1. In3Al3AsSb5 [Pmm2, no. 25]: MACE-MPA-0+D3(BJ) (machine-learned potential) softest optical mode frequency at q = 0 (negative if unstable) 34.94 cm^-1
2. WMo3S8 (tungsten molybdenum sulfide) [P-6m2, no. 187], +2% biaxial strain in the (0001) plane: PBE+D3(BJ) softest optical mode frequency at q = 0 (negative if unstable) 21.36 cm^-1, direction-averaged optical dielectric constant 12.81, long-wavelength index of refraction (isotropic average) 3.579